DFT results

| formula | symmetry | case | functional | remark | result |
|---|---|---|---|---|---|
| Sc at the Σ11 (113) symmetric tilt boundary about [11̄0] in fcc Cu | - | substituting for Cu, 3.14 solute atoms per nm² | DFT (r2SCAN) | - | shortest Sc-Cu contact 2.59 Å; Sc solute Bader net charge 1.55 e; extra boundary-normal displacement of the grains compared with the clean boundary (positive = expansion) 0.20 Å |
| Al₇BN₈ | Cm, #8 | Mo on the Al site, an ordered alloy, on the 4b site with 4 N neighbours at a mean 1.90 Å | hybrid DFT (HSE06) | - | shortest Mo–N bond length, q = +3 1.79 Å; Mo displacement from the ideal lattice site, charge state +3 0.14 Å; shortest Mo–N bond length, q = +2 1.80 Å; Mo displacement from the ideal lattice site, charge state +2 0.14 Å; shortest Mo–N bond length, q = +1 1.92 Å; Mo displacement from the ideal lattice site, charge state +1 0.18 Å |
| 4H-SiC | - | F on the C site, on the quasi-cubic site of C, net spin 0 μB at charge +3 and 1 μB at charge +2, in a metastable form at charge +3 | HISS | one charge is never the lowest (negative U); such values missed their lab check | Franck–Condon shift dFC in charge state +3, from the geometry of charge state +2 0.86 eV; electron–phonon coupling strength (Huang–Rhys factor) in charge state +3, from the geometry of charge state +2 25; effective phonon energy ħΩ in charge state +3, along the +3/+2 configuration coordinate 32 meV; Franck–Condon shift dFC in charge state +2, from the geometry of charge state +3 0.42 eV; electron–phonon coupling strength (Huang–Rhys factor) in charge state +2, from the geometry of charge state +3 11; effective phonon energy ħΩ in charge state +2, along the +3/+2 configuration coordinate 32 meV |
| O interstitial in 3:1:1 (In:Ga:Zn) amorphous In-Ga-Zn oxide | - | at a site where it rests at charge 0 as a peroxide ion, with O bonded to Ga at 1.95 Å, Zn at 2.14 Å, In at 2.30 Å, and O bonded to Zn at 2.09 Å, In at 2.26 Å, In at 2.43 Å, Fermi level at the conduction band minimum, against ½O2 | DD-PBE0 | a learned potential made the glass; not checked against measurements, and a related check on crystals missed; one site in one model; includes a lasting rearrangement of the glass | energy required to form the defect in charge state -2 -1.27 eV |
| amorphous In-Ga-Zn oxide (In:Ga:Zn = 5:1:3) | - | O atom (bonded to 2 In, 1 Ga and 1 Zn; 2.57 Å from the defect) at an O vacancy holding one H (charge -1; as H on metal; the missing O was bonded to 1 Ga and 2 Zn; nearest metals In at 1.6 Å, In at 1.8 Å, Zn at 1.9 Å, Zn at 3.5 Å and In at 3.6 Å) | DFT (r2SCAN) | not checked against measurements; a learned potential made the glass; it may ionize in a larger cell; metals trap two of the electrons, and in HSE06 such forms are almost never as stable as charge +1; without the cell's charged background, about 0.2 eV higher per unit of positive charge; with the core hole its sign may differ | initial-state oxygen 1s core-electron binding energy minus its mean value in the film without defects 0.44 eV; ΔEB(O 1s, initial state) with respect to the same site in the defect-free cell 0.07 eV |
| a-Si₃N₄ slab terminated by NH₂ (4.3 nm⁻²) and NH (4.3 nm⁻²) | - | reaction N-H* + RuCpEt(CO)2 → N-RuEt(CO)2* + CpH (RuCpEt(CO)2 = dicarbonyl(cyclopentadienyl)(ethyl)ruthenium) at a full inhibitor layer of acetylacetone (enol) (bound by Hacac + NH2* → C5H7O2* + NH3; 3.4 per nm²), less one molecule per cell,, 1.16 nm² cell, gas at 10 Pa | transition-state theory on HSE06-D3(BJ)//r²SCAN+rVV10 | not checked against measurements; an unconfirmed saddle; its edge-sharing tetrahedra may be unusually reactive; one patch of a glass that a learned potential made; the separated products may be too high; the slab has a lower form; with estimated vibrations | base-10 logarithm of the per-site net rate in s⁻¹ at 150 °C, assuming no competing reactions -25.8; base-10 logarithm of the per-site net rate in s⁻¹ at 250 °C, assuming no competing reactions -21.2; base-10 logarithm of the per-site net rate in s⁻¹ at 350 °C, assuming no competing reactions -18.1 |
| copper at the Σ7 (321)[1̄11] symmetric tilt grain boundary in fcc iridium | - | one solute atom per 0.83 nm² | DFT (r2SCAN) | only its sign was checked against measurements | Rice-Wang strengthening energy per solute atom (positive = strengthening, negative = embrittling), solute in its most stable site on either fracture surface -1.05 eV; ΔW_sep (solute at its lowest-energy fracture-surface site) -0.20 J/m^2 |
| Mo thermal ALD on Mo(110) with Mo(C₆H₆)(CO)₃ as the precursor and CH₃CH₂OH as the co-reactant | - | doses: 10 Pa for 2 s then 100 Pa for 10 s, with 5 s purges | a mean-field microkinetic model on RPBE//rev-vdW-DF2 (worse than guessing on published processes) | this model missed its lab check; the model has no sink for the precursor's carbon, so any that stays limits growth; self-limited growth, with solid Mo2C favoured; growth that counts as self-limited may still rise with the dose | net Mo GPC at 200 °C 16 atoms/nm² |
| CaTl₃ | Pm3̄m, #221 | r2SCAN structure | PBEsol + Boltzmann transport with a constant mean free path | not checked against measurements | three-axis-averaged transverse orbital Δρ/ρ(0) at Bℓ = 100 T nm (ℓ the mean free path) 2.2 %; three-axis-averaged transverse orbital Δρ/ρ(0) at Bℓ = 1000 T nm (ℓ the mean free path) 51 %; orbital magnetoresistance with field parallel to current (average of three axes, B times mean free path = 100 T nm) 1.2 %; orbital magnetoresistance with field parallel to current (average of three axes, B times mean free path = 1000 T nm) 18 % |
| bare W(110) slab | - | reaction [C2H3O2]* + Mo(CO)6 → [C2H3O2]Mo(CO)5* + CO at a full inhibitor layer of acetic acid (bound by AcOH → C2H3O2* + ½ H2; 7.4 per nm²), 1.48 nm² cell, gas at 10 Pa | transition-state theory on r²SCAN+rVV10 | not checked against measurements; with estimated vibrations | Arrhenius activation energy of the reaction from the adsorbed state at 250 °C 1.26 eV; log₁₀ of the Arrhenius prefactor for the surface reaction starting from the adsorbed state, in s⁻¹, at 250 °C 10.0; log10 of the surface reaction rate constant relative to the adsorbed state, k in s⁻¹, T = 250 °C -2.1; base-10 logarithm of the reverse rate coefficient in s⁻¹ at 250 °C 5.1; log10 of the fraction of impinging molecules that react at 250 °C -15.9 |
| pair of neutral Xe and Bi atoms in vacuum | - | lowest electronic state found | scalar-relativistic r²SCAN | - | excitation energy from the lowest to the next electron configuration found at 0.7 Å 0.04 eV; excitation energy from the lowest to the next electron configuration found at 0.8 Å 0.17 eV; excitation energy from the lowest to the next electron configuration found at 0.9 Å 0.10 eV; excitation energy from the lowest to the next electron configuration found at 1 Å 0.29 eV; excitation energy from the lowest to the next electron configuration found at 2.6 Å 0.54 eV; excitation energy from the lowest to the next electron configuration found at 2.8 Å 0.07 eV |
| Ge (Fd-3m) with Bi on 0.781% of the Ge sites (3.4×10²⁰ cm⁻³) | - | periodic array of neutral dopants, at the undoped r2SCAN lattice, no spin-orbit coupling, conduction band edge taken at L | DFT (r2SCAN) | the same calculation in HSE06 missed its lab check | Burstein–Moss shift ΔEBM (undoped host, rigid bands, same electron concentration) 0.373 eV; rigid-band electron optical effective mass of the undoped host at equal carrier density 0.146 m_0; rigid-band unscreened plasma energy of the pristine host at equal electron density 1.80 eV |
| non-crystalline HfO₂ with 6.7 surface OH groups per square nanometer | - | methoxo(methyl)bis(methylcyclopentadienyl)hafnium adsorbed on a full inhibitor layer of (dimethylamino)trimethylsilane (bound by SiMe3(NMe2) + H* → SiC3H9* + C2H7N; 2.5 per nm²), 1.19 nm² cell | optB88-vdW//r²SCAN+rVV10 | not checked against measurements; includes a rearrangement of the surface; one patch of a glass that a learned potential made | adsorption energy of the intact molecule, negative when bound -1.09 eV |
| the gas-phase dissociation Al(vinyl)3⁻ → Al(vinyl)2 + C2H3⁻ | - | - | ωB97M-V//ωB97X-D3(BJ) | not checked against measurements | fragmentation energy at 0 K 3.48 eV |
| amorphous InGaO_x (In/Ga = 1/1) | - | Ga atom (bonded to 5 O at 1.83 to 2.22 Å), defect-free, quenched sample 2 | HSE06 on r²SCAN geometries | such values missed their lab check; a learned potential made the glass | ⁷¹Ga NMR quadrupolar coupling parameter C_Q 15.5 MHz |
| gaseous Si2Cl6 | - | 10 Pa in 100 Pa of N2 | unimolecular rate theory on PBE0-D3(BJ) | the same calculation in ωB97M-V missed its lab check on main-group rates | log10(k_tot/s⁻¹) for one-step unimolecular decomposition at 100 °C -13.4; log10(k_tot/s⁻¹) for one-step unimolecular decomposition at 200 °C -7.7; log10(k_tot/s⁻¹) for one-step unimolecular decomposition at 300 °C -3.9; log10(k_tot/s⁻¹) for one-step unimolecular decomposition at 400 °C -1.3; temperature at which the total single-step unimolecular decomposition rate constant reaches 0.01 s⁻¹ 370 °C |
| non-crystalline SiO₂ with 4.1 surface OH groups per square nanometer | - | Mo(CO)6 adsorbed on a full inhibitor layer of 1,2,4-triazole (bound by triazole + OH* → C2H2N3* + H2O; 3.4 per nm²), less one molecule per cell,, 1.45 nm² cell | transition-state theory on optB88-vdW//r²SCAN+rVV10 | not checked against measurements; one patch of a glass that a learned potential made; the slab has a lower form; with estimated vibrations | activation energy for molecular desorption from the Arrhenius equation at 250 °C 0.74 eV; log10 of the molecular desorption rate constant in s⁻¹ at 150 °C 7.5; log10 of the molecular desorption rate constant in s⁻¹ at 250 °C 9.3; log10 of the molecular desorption rate constant in s⁻¹ at 350 °C 10.4 |
| the aqueous cleavage of the Si-H bond of SiH3-H by HF | - | 3 further explicit waters, etchant at 1 mol/L, associative path | ωB97M-V/C-PCM//B3LYP-D4 | this method missed its lab check | largest free energy barrier at 25 °C measured from the reactants or any preceding minimum 94.6 kJ mol⁻¹; log10 of the Eyring rate constant per bond (s⁻¹) at 25 °C and 1 M etchant -3.8 |
| (0001)-oriented α-Al₂O₃ with a hydroxylated surface (15.3 bridging OH sites/nm²) | - | band of the Mo-F stretch of F bonded to Mo (mixed with the bend of OH bonded to two Al; the higher in wavenumber of 2 such; one mode per cell) at the reacting site before the step O-H* + O-MoF5* → (O)2MoF4* + HF (earlier: MoF6 binds at O-H and loses F as HF), 1.4 nm² cell | DFT (PBEsol) | such values missed their lab check in r2SCAN+rVV10 | harmonic wavenumber 663 cm-1 |
| gaseous Mo(CO)(CNMe)⁻ | - | doublet, anion of: carbonyl(methyl isocyanide)molybdenum | ωB97X-D3(BJ) | - | Hirshfeld charge of the molybdenum atom -0.02 e; charge on the carbonyl ligand from Hirshfeld population analysis -0.47 e; Hirshfeld charge on the methyl isocyanide ligand -0.51 e; spin population (Hirshfeld) of the molybdenum atom 1.10; integrated spin density on the CO ligand (Hirshfeld partitioning) -0.05; Hirshfeld spin population on the methyl isocyanide ligand -0.06 |
| reaction 4 Zn(C2H5)2(g) + RuCl4(g) → Ru(s) + 4 Zn(C2H5)Cl(g) + 4 C2H4(g) + 2 H2(g) | - | - | r²SCAN+rVV10//rev-vdW-DF2 | this method missed its lab check, putting depositions too far uphill | ΔE_rxn (electronic) -2.13 eV; reaction Gibbs energy at 200 °C with all gaseous species at partial pressures of 1 bar -5.86 eV; reaction Gibbs energy at 300 °C with all gaseous species at partial pressures of 1 bar -6.52 eV; reaction Gibbs energy at 400 °C with all gaseous species at partial pressures of 1 bar -7.18 eV |
| InGaZnO₄ | P2/m, #10 | Os on the Ga site, with its cations ordered, in its lowest form at each charge | DD-r²SCAN | the spin is unsure; not checked against measurements | charge-state +1 relaxation volume, Fermi level pinned to the valence band edge 6.8 Å³; relaxation volume (charge state +1, electron reservoir at the CBM) 10.5 Å³; gradient of formation energy against tensile biaxial strain, (001) plane, charge +1, p-type limit (EF at VBM) 17 meV/%; strain sensitivity of the charged-state formation energy at the VBM, q = +1, uniaxial tensile stress along [100], signed per unit tensile strain 5 meV/% |
| hydroxylated anatase TiO₂(001) with 4.7 terminal OH/nm² after adsorption of 6.2 HF/nm² | - | 1.28 nm² cell | rev-vdW-DF2//r²SCAN+rVV10 | a rebuilt layer, which a real surface needn't reach | vacuum potential energy step change from the unmodified surface, relative to the deep-slab potential -0.43 eV |
| [Cu(SO₄)(OH)(H₂O)₄]⁻ in aqueous solution | - | octahedral, doublet, ligand bound by 1 sulfuryl O; ligand, in any protonation state: sulfate | B3LYP-D4/C-PCM with 12 explicit outer waters | - | mean bond length from Cu to the ligand's sulfuryl O 2.016 Å; average Cu–O(hydroxide) bond length 1.936 Å; average Cu–OH₂ bond length 2.287 Å; number of hydrogen bonds donated to outer-sphere water molecules 7; hydrogen-bond number NHB (donor: outer waters, acceptor: solute) 10 |
| Y₃Pt₂Ga₉ | Immm, #71 | r2SCAN structure, axes a < b < c | LAK + Boltzmann transport with a constant relaxation time | the same calculation in r2SCAN missed its lab check on Hall coefficients for a constant mean free path; a component's sign depends on the scattering that is assumed; so anisotropic that a polycrystal's value can lie far from the mean | ordinary RH at 295 K (H ∥ a, low-field limit, negative if electron-like) 1.61 ×10⁻¹⁰ m³/C; normal Hall coefficient at 295 K (low field along b, negative for n-type conduction) 2.00 ×10⁻¹⁰ m³/C; ordinary Hall resistivity per unit field ρH/B at 295 K for weak B along c (negative for electron-like conduction) 0.764 ×10⁻¹⁰ m³/C; ordinary Hall coefficient R0 in the weak-field limit at 295 K, averaged over directions (negative for electron-like carriers) 1.46 ×10⁻¹⁰ m³/C |
| gaseous Mo(NtBu)(OH)2⁻ | - | doublet, anion of: (tert-butylimido)dihydroxomolybdenum | ωB97X-D3(BJ) | - | Hirshfeld charge of the molybdenum atom 0.23 e; q_Hirshfeld(NtBu) -0.51 e; Hirshfeld group charge of each hydroxido ligand -0.36 e; spin population (Hirshfeld) of the molybdenum atom 0.96; integrated Hirshfeld spin density on the tert-butylimido ligand -0.05; Hirshfeld spin population on each OH ligand 0.04 |
| otherwise Cl-covered Si(001)-2×1 | - | reaction GeH2(g) → GeH2* (addition to dangling bonds; the Ge atom bridges the two sites) at the two atoms of one dimer (bare Si and bare Si), 2.36 nm² cell | r²SCAN+rVV10 | this method missed its lab check on barriers; no saddle was found | activation barrier (from the start of the path) 0.00 eV |
| gas-phase dissociative electron attachment e⁻ + Fe(CO)4(SMe2) → Fe(CO)4⁻ + Me2S | - | - | ωB97M-V//ωB97X-D3(BJ) | not checked against measurements; the double hybrid and the other functionals disagree | thermodynamic threshold energy at 0 K -0.87 eV |
| amorphous In-Ga-Zn oxide (In:Ga:Zn = 2:3:1) | - | 11 O atoms (those within 4 Å of the defect) at an O vacancy (charge 0; the missing O was bonded to 1 In, 1 Ga and 1 Zn; nearest metals Ga at 1.4 Å, Zn at 2.0 Å, In at 2.0 Å, In at 3.3 Å and Zn at 3.4 Å) | DFT (r2SCAN) | not checked against measurements; a learned potential made the glass | average initial-state O 1s BE shift vs. the same atoms in the defect-free cell 0.01 eV |
| non-crystalline In–Ga–Zn oxide with [In]:[Ga]:[Zn] = 1:2:1 | - | Ga atom (bonded to 4 O; 3.53 Å from the defect) at an O vacancy (charge +2; the missing O was bonded to 2 Ga and 1 Zn; nearest metals Zn at 2.2 Å, Ga at 2.3 Å, Ga at 2.6 Å, Zn at 3.3 Å and Zn at 3.5 Å) | DFT (r2SCAN) | such values missed their lab check; a learned potential made the glass | ⁷¹Ga NMR quadrupolar coupling parameter C_Q -19.3 MHz; quadrupole asymmetry parameter η 0.85 |
| Cu substituting for Ni at the Σ9 (221)[1-10] symmetric tilt grain boundary in CsCl-type NiAl | - | one solute atom per 0.74 nm² | RPBE | not checked against measurements | minimum segregation energy over all sites, relative to a substitutional site in bulk NiAl (negative if bound) -0.32 eV |
| tin interstitial in amorphous AlN | - | charge 0, mean over cells' lowest sites | DFT (r2SCAN) | not checked against measurements; a learned potential made the glass; the glass settled further in some cells | formation energy in the Sn-rich limit (bulk Sn reference) 2.62 eV; formation energy with μ_Sn set to the energy of an isolated Sn atom -0.51 eV |